With r2SCAN, we obtain for Dy2 Ge2 In1 in P4/mbm, tetragonal a r2SCAN electron-phonon resistivity at room temperature in the lowest-resistivity direction of 40.00 μΩ-cm, a resistivity anisotropy ρ<sub>max</sub>/ρ<sub>min</sub> (r2SCAN) of 1.54, a Ziman resistivity ρ<sub>e</sub>-ph at T = 77 K (r²SCAN) of 10.10 μΩ-cm, a temperature coefficient of the phonon-limited resistivity at room temperature in r2SCAN of 0.349 % per K, a Drude transport lifetime τ<sub>tr</sub> at room temperature of 6.9 fs and an unscreened plasma frequency ω<sub>p</sub> from the r²SCAN functional of 3.68 eV. With r2SCAN, we obtain for Ti3SiC2 in P63/mmc a r2SCAN electron-phonon resistivity at room temperature in the lowest-resistivity direction of 17.20 μΩ-cm, a resistivity anisotropy ρ<sub>max</sub>/ρ<sub>min</sub> (r2SCAN) of 1.34, a Ziman resistivity ρ<sub>e</sub>-ph at T = 77 K (r²SCAN) of 1.69 μΩ-cm, a temperature coefficient of the phonon-limited resistivity at room temperature in r2SCAN of 0.440 % per K, a τ<sub>Drude</sub> (300 K, r2SCAN) of 14.2 fs and an unscreened plasma frequency ω<sub>p</sub> from the r²SCAN functional of 4.28 eV. Calculations on Hg2 Pd1 Pt1 in I4/mmm, tetragonal with r2SCAN yield a r2SCAN electron-phonon resistivity at room temperature in the lowest-resistivity direction of 2.60 μΩ-cm, a resistivity anisotropy ρ<sub>max</sub>/ρ<sub>min</sub> (r2SCAN) of 2.34, a phonon-limited electrical resistivity at 77 K from the Ziman formula of 0.91 μΩ-cm, a temperature coefficient of the phonon-limited resistivity at room temperature in r2SCAN of 0.342 % per K, a τ<sub>Drude</sub> (300 K, r2SCAN) of 25.3 fs and an unscreened plasma frequency ω<sub>p</sub> from the r²SCAN functional of 6.77 eV. Calculations on Mg1 N4 Zr3 in Pm-3m, cubic with r2SCAN yield a r2SCAN electron-phonon resistivity at room temperature in the lowest-resistivity direction of 16.82 μΩ-cm, a resistivity anisotropy ρ<sub>max</sub>/ρ<sub>min</sub> (r2SCAN) of 1.00, a Ziman resistivity ρ<sub>e</sub>-ph at T = 77 K (r²SCAN) of 1.33 μΩ-cm, a temperature coefficient of the phonon-limited resistivity at room temperature in r2SCAN of 0.447 % per K, a τ<sub>Drude</sub> (300 K, r2SCAN) of 7.3 fs and an unscreened plasma frequency ω<sub>p</sub> from the r²SCAN functional of 6.32 eV. With r2SCAN, we obtain for C6 Mo2 Sc1 Ti3 in R-3m, rhombohedral a r2SCAN electron-phonon resistivity at room temperature in the lowest-resistivity direction of 87.04 μΩ-cm, a resistivity anisotropy ρ<sub>max</sub>/ρ<sub>min</sub> (r2SCAN) of 2.51, a Ziman resistivity ρ<sub>e</sub>-ph at T = 77 K (r²SCAN) of 8.08 μΩ-cm, a temperature coefficient of the phonon-limited resistivity at room temperature in r2SCAN of 0.468 % per K, a τ<sub>Drude</sub> (300 K, r2SCAN) of 5.9 fs and an unscreened plasma frequency ω<sub>p</sub> from the r²SCAN functional of 2.77 eV. With r2SCAN, we obtain for half-Heusler LiAuSb a r2SCAN electron-phonon resistivity at room temperature in the lowest-resistivity direction of 44.32 μΩ-cm. With r2SCAN, we obtain for ordered Mg<sub>0.625</sub>Hg<sub>0.375</sub> in P6<sub>3</sub>/mcm, hexagonal a r2SCAN electron-phonon resistivity at room temperature in the lowest-resistivity direction of 12.48 μΩ-cm, a resistivity anisotropy ρ<sub>max</sub>/ρ<sub>min</sub> (r2SCAN) of 1.16, a Ziman resistivity ρ<sub>e</sub>-ph at T = 77 K (r²SCAN) of 2.68 μΩ-cm, a temperature coefficient of the phonon-limited resistivity at room temperature in r2SCAN of 0.351 % per K, a τ<sub>Drude</sub> (300 K, r2SCAN) of 12.3 fs and an unscreened plasma frequency ω<sub>p</sub> from the r²SCAN functional of 5.37 eV. Calculations on Lu1 Mg1 Zn2 in Fm-3m, cubic with r2SCAN yield a r2SCAN electron-phonon resistivity at room temperature in the lowest-resistivity direction of 8.73 μΩ-cm, a resistivity anisotropy ρ<sub>max</sub>/ρ<sub>min</sub> (r2SCAN) of 1.00, a Ziman resistivity ρ<sub>e</sub>-ph at T = 77 K (r²SCAN) of 1.60 μΩ-cm, a temperature coefficient of the phonon-limited resistivity at room temperature in r2SCAN of 0.353 % per K, a Drude transport lifetime τ<sub>tr</sub> at room temperature of 15.1 fs and an unscreened plasma frequency ω<sub>p</sub> from the r²SCAN functional of 6.10 eV. Calculations on MnP-type PdSi in Pnma with r2SCAN yield a r2SCAN electron-phonon resistivity at room temperature in the lowest-resistivity direction of 12.30 μΩ-cm, a resistivity anisotropy ρ<sub>max</sub>/ρ<sub>min</sub> (r2SCAN) of 1.39, a Ziman resistivity ρ<sub>e</sub>-ph at T = 77 K (r²SCAN) of 2.36 μΩ-cm, a temperature coefficient of the phonon-limited resistivity at room temperature in r2SCAN of 0.367 % per K, a τ<sub>Drude</sub> (300 K, r2SCAN) of 11.0 fs and an unscreened plasma frequency ω<sub>p</sub> from the r²SCAN functional of 5.47 eV. Calculations on YTe2Se in Cmcm with r2SCAN yield a r2SCAN electron-phonon resistivity at room temperature in the lowest-resistivity direction of 12.35 μΩ-cm, a resistivity anisotropy ρ<sub>max</sub>/ρ<sub>min</sub> (r2SCAN) of 390.19, a Ziman resistivity ρ<sub>e</sub>-ph at T = 77 K (r²SCAN) of 3.83 μΩ-cm, a temperature coefficient of the phonon-limited resistivity at room temperature in r2SCAN of 0.347 % per K, a τ<sub>Drude</sub> (300 K, r2SCAN) of 6.0 fs and an unscreened plasma frequency ω<sub>p</sub> from the r²SCAN functional of 6.48 eV. With r2SCAN, we obtain for fluorite-type PtSn2 in Fm-3m a r2SCAN electron-phonon resistivity at room temperature in the lowest-resistivity direction of 11.71 μΩ-cm, a resistivity anisotropy ρ<sub>max</sub>/ρ<sub>min</sub> (r2SCAN) of 1.00, a Ziman resistivity ρ<sub>e</sub>-ph at T = 77 K (r²SCAN) of 2.45 μΩ-cm, a temperature coefficient of the phonon-limited resistivity at room temperature in r2SCAN of 0.344 % per K, a τ<sub>Drude</sub> (300 K, r2SCAN) of 12.0 fs and an unscreened plasma frequency ω<sub>p</sub> from the r²SCAN functional of 5.90 eV. Calculations on C3 Hf2 Ti1 in P-3m1, trigonal with r2SCAN yield a r2SCAN electron-phonon resistivity at room temperature in the lowest-resistivity direction of 13.55 μΩ-cm, a resistivity anisotropy ρ<sub>max</sub>/ρ<sub>min</sub> (r2SCAN) of 1.07, a Ziman resistivity ρ<sub>e</sub>-ph at T = 77 K (r²SCAN) of 0.88 μΩ-cm, a phonon-limited temperature coefficient of resistivity α (300 K) of 0.511 % per K, a τ<sub>Drude</sub> (300 K, r2SCAN) of 24.8 fs and an unscreened plasma frequency ω<sub>p</sub> from the r²SCAN functional of 3.73 eV. With r2SCAN, we obtain for Al3 Be4 Si1 Y4 in P-6m2, hexagonal a r2SCAN electron-phonon resistivity at room temperature in the lowest-resistivity direction of 45.76 μΩ-cm, a resistivity anisotropy ρ<sub>max</sub>/ρ<sub>min</sub> (r2SCAN) of 1.03, a Ziman resistivity ρ<sub>e</sub>-ph at T = 77 K (r²SCAN) of 6.73 μΩ-cm, a temperature coefficient of the phonon-limited resistivity at room temperature in r2SCAN of 0.377 % per K, a τ<sub>Drude</sub> (300 K, r2SCAN) of 5.4 fs and an unscreened plasma frequency ω<sub>p</sub> from the r²SCAN functional of 4.41 eV. With r2SCAN, we obtain for Zr3Sn in Pm-3m a r2SCAN electron-phonon resistivity at room temperature in the lowest-resistivity direction of 60.44 μΩ-cm, a resistivity anisotropy ρ<sub>max</sub>/ρ<sub>min</sub> (r2SCAN) of 1.00, a Ziman resistivity ρ<sub>e</sub>-ph at T = 77 K (r²SCAN) of 12.10 μΩ-cm, a temperature coefficient of the phonon-limited resistivity at room temperature in r2SCAN of 0.347 % per K, a τ<sub>Drude</sub> (300 K, r2SCAN) of 4.8 fs and an unscreened plasma frequency ω<sub>p</sub> from the r²SCAN functional of 4.10 eV. With r2SCAN, we obtain for Be3 Ni2 Si1 in R-3m, rhombohedral a r2SCAN electron-phonon resistivity at room temperature in the lowest-resistivity direction of 9.59 μΩ-cm, a resistivity anisotropy ρ<sub>max</sub>/ρ<sub>min</sub> (r2SCAN) of 1.82, a Ziman resistivity ρ<sub>e</sub>-ph at T = 77 K (r²SCAN) of 0.91 μΩ-cm, a phonon-limited temperature coefficient of resistivity α (300 K) of 0.447 % per K, a τ<sub>Drude</sub> (300 K, r2SCAN) of 13.9 fs and an unscreened plasma frequency ω<sub>p</sub> from the r²SCAN functional of 5.58 eV. With r2SCAN, we obtain for N4 V3 W1 in P-6m2, hexagonal a r2SCAN electron-phonon resistivity at room temperature in the lowest-resistivity direction of 9.24 μΩ-cm, a resistivity anisotropy ρ<sub>max</sub>/ρ<sub>min</sub> (r2SCAN) of 1.32, a phonon-limited electrical resistivity at 77 K from the Ziman formula of 0.39 μΩ-cm, a temperature coefficient of the phonon-limited resistivity at room temperature in r2SCAN of 0.509 % per K, a τ<sub>Drude</sub> (300 K, r2SCAN) of 36.0 fs and an unscreened plasma frequency ω<sub>p</sub> from the r²SCAN functional of 3.51 eV. With r2SCAN, we obtain for Au5 Ca1 in F-43m, cubic a r2SCAN electron-phonon resistivity at room temperature in the lowest-resistivity direction of 31.14 μΩ-cm, a resistivity anisotropy ρ<sub>max</sub>/ρ<sub>min</sub> (r2SCAN) of 1.00, a Ziman resistivity ρ<sub>e</sub>-ph at T = 77 K (r²SCAN) of 7.45 μΩ-cm, a temperature coefficient of the phonon-limited resistivity at room temperature in r2SCAN of 0.337 % per K, a τ<sub>Drude</sub> (300 K, r2SCAN) of 7.7 fs and an unscreened plasma frequency ω<sub>p</sub> from the r²SCAN functional of 4.53 eV. Calculations on nickel triphosphide in Im-3, cubic with r2SCAN yield a r2SCAN electron-phonon resistivity at room temperature in the lowest-resistivity direction of 66.43 μΩ-cm, a resistivity anisotropy ρ<sub>max</sub>/ρ<sub>min</sub> (r2SCAN) of 1.00, a Ziman resistivity ρ<sub>e</sub>-ph at T = 77 K (r²SCAN) of 3.96 μΩ-cm, a temperature coefficient of the phonon-limited resistivity at room temperature in r2SCAN of 0.448 % per K, a τ<sub>Drude</sub> (300 K, r2SCAN) of 10.0 fs and an unscreened plasma frequency ω<sub>p</sub> from the r²SCAN functional of 2.72 eV. With r2SCAN, we obtain for HfZnGa2 in P4/mmm a r2SCAN electron-phonon resistivity at room temperature in the lowest-resistivity direction of 7.86 μΩ-cm, a resistivity anisotropy ρ<sub>max</sub>/ρ<sub>min</sub> (r2SCAN) of 1.11, a Ziman resistivity ρ<sub>e</sub>-ph at T = 77 K (r²SCAN) of 1.37 μΩ-cm, a temperature coefficient of the phonon-limited resistivity at room temperature in r2SCAN of 0.358 % per K, a τ<sub>Drude</sub> (300 K, r2SCAN) of 14.5 fs and an unscreened plasma frequency ω<sub>p</sub> from the r²SCAN functional of 6.34 eV. Calculations on Hf3 Os2 Ru1 in P-3m1, trigonal with r2SCAN yield a r2SCAN electron-phonon resistivity at room temperature in the lowest-resistivity direction of 4.43 μΩ-cm, a resistivity anisotropy ρ<sub>max</sub>/ρ<sub>min</sub> (r2SCAN) of 1.00, a Ziman resistivity ρ<sub>e</sub>-ph at T = 77 K (r²SCAN) of 0.63 μΩ-cm, a temperature coefficient of the phonon-limited resistivity at room temperature in r2SCAN of 0.365 % per K, a Drude transport lifetime τ<sub>tr</sub> at room temperature of 64.9 fs and an unscreened plasma frequency ω<sub>p</sub> from the r²SCAN functional of 4.12 eV. Calculations on Be2 C3 Hf2 in R-3m, rhombohedral with r2SCAN yield a r2SCAN electron-phonon resistivity at room temperature in the lowest-resistivity direction of 13.95 μΩ-cm, a resistivity anisotropy ρ<sub>max</sub>/ρ<sub>min</sub> (r2SCAN) of 1.31, a Ziman resistivity ρ<sub>e</sub>-ph at T = 77 K (r²SCAN) of 1.01 μΩ-cm, a phonon-limited temperature coefficient of resistivity α (300 K) of 0.528 % per K, a τ<sub>Drude</sub> (300 K, r2SCAN) of 27.6 fs and an unscreened plasma frequency ω<sub>p</sub> from the r²SCAN functional of 3.42 eV. Calculations on Au4 Hf1 in I4/m, tetragonal with r2SCAN yield a r2SCAN electron-phonon resistivity at room temperature in the lowest-resistivity direction of 15.23 μΩ-cm, a resistivity anisotropy ρ<sub>max</sub>/ρ<sub>min</sub> (r2SCAN) of 1.18, a Ziman resistivity ρ<sub>e</sub>-ph at T = 77 K (r²SCAN) of 3.68 μΩ-cm, a temperature coefficient of the phonon-limited resistivity at room temperature in r2SCAN of 0.342 % per K, a τ<sub>Drude</sub> (300 K, r2SCAN) of 21.0 fs and an unscreened plasma frequency ω<sub>p</sub> from the r²SCAN functional of 3.70 eV. Calculations on Al2 Mo1 Zn1 in I4/mmm, tetragonal with r2SCAN yield a r2SCAN electron-phonon resistivity at room temperature in the lowest-resistivity direction of 13.31 μΩ-cm, a resistivity anisotropy ρ<sub>max</sub>/ρ<sub>min</sub> (r2SCAN) of 1.19, a phonon-limited electrical resistivity at 77 K from the Ziman formula of 1.34 μΩ-cm, a temperature coefficient of the phonon-limited resistivity at room temperature in r2SCAN of 0.408 % per K, a τ<sub>Drude</sub> (300 K, r2SCAN) of 83.1 fs and an unscreened plasma frequency ω<sub>p</sub> from the r²SCAN functional of 2.05 eV. Calculations on C4 Sc1 Ti3 in Pm-3m, cubic with r2SCAN yield a r2SCAN electron-phonon resistivity at room temperature in the lowest-resistivity direction of 10.13 μΩ-cm, a resistivity anisotropy ρ<sub>max</sub>/ρ<sub>min</sub> (r2SCAN) of 1.00, a Ziman resistivity ρ<sub>e</sub>-ph at T = 77 K (r²SCAN) of 0.31 μΩ-cm, a phonon-limited temperature coefficient of resistivity α (300 K) of 0.531 % per K, a τ<sub>Drude</sub> (300 K, r2SCAN) of 18.4 fs and an unscreened plasma frequency ω<sub>p</sub> from the r²SCAN functional of 5.13 eV.